Simulation summary

crystal, system, method, result
gas-phase reaction WCl5 + Si(NH2)(OSiH3)3 → W(NH2)Cl4 + SiCl(OSiH3)3, second reactant: a molecular model of an amino group on oxide; surface modeled: silicon oxynitride, ωB97X-D3(BJ), W-N distance (new bond in the first product) 1.89 Å; W-N Mayer bond order (new bond in the first product) 1.41; Hirshfeld charge on the W in the first product 0.55 e; Si-Cl distance (new bond in the second product) 2.06 Å; Si-Cl Mayer bond order (new bond in the second product) 1.12; Hirshfeld charge on the Si at the reaction site in the second product 0.57 e
gas-phase ligand exchange via proton transfer WCl5 + HN(CH3)2 → W(N(CH3)2)Cl4 + HCl, -, ωB97X-D3(BJ), W-N distance (new bond in the first product) 1.86 Å; W-N Mayer bond order (new bond in the first product) 1.46; Hirshfeld charge on the W in the first product 0.56 e; H-Cl distance (new bond in the second product) 1.28 Å; H-Cl Mayer bond order (new bond in the second product) 0.99